Q: What does RPBE on r²SCAN+rVV10 geometries give for a hexagonal wurtzite Al0.67Sc0.33N(0001) slab between the Si-terminated (111) surfaces of two NiSi2 electrodes shorted together (8 cation planes thick, ordered alloy with zigzag chains of the rarer cation, fluorite-type NiSi2 strained to fit the film, abrupt single-domain model, polarized from bottom to top, with one N moved from the film's outermost layer into the electrode at the top interface, one per 83 Å², neutral cell) (remark: not checked against measurements; includes the electrode's rearranging)?
A: The energy to move that N into the electrode is 4.27 eV.